Calculated properties

According to r2SCAN, (11-25)/(11-25) symmetric tilt interface with common [1-100] axis between two grains of hcp Re (remark: not checked against measurements) has a reversible work of separation into plain, relaxed crystal faces of 5.39 J/m^2 and a bulk work of separation W<sub>sep</sub> for the same planes as the GB of 7.22 J/m^2. According to r2SCAN, the Σ3 [1-10] (110)/(114) asymmetrical tilt grain boundary in diamond-structure germanium (remark: not checked against measurements; may depend on the cell's size) has a reversible work of separation into plain, relaxed crystal faces of 2.15 J/m^2. At the r2SCAN level, the [1-10] asymmetric tilt boundary Σ9 (771)/(-5-57) in fcc-Ag (remark: not checked against measurements; a lower structure may exist) shows a reversible work of separation into plain, relaxed crystal faces of 1.60 J/m^2. According to r2SCAN, the Σ35 (513)[11-2] symmetric tilt grain boundary in bcc W (remark: not checked against measurements) has a reversible work of separation into plain, relaxed crystal faces of 4.94 J/m^2 and a bulk work of separation W<sub>sep</sub> for the same planes as the GB of 7.86 J/m^2.